First-principles data

[r2SCAN meta-GGA] diffusion of the Cu self-interstitial along the coincidence interface of Al-terminated θ-CuAl2(001) with Ta-terminated WC-type TaN(0001), near-coincidence 3:15 cell, rotated through 15°, TaN layer under 0.1% and -3.7% in-plane strain (remark: this method missed its lab check; an idealized interface): segregation energy relative to the same defect in bulk CuAl2 (negative = favourable) = -1.45 eV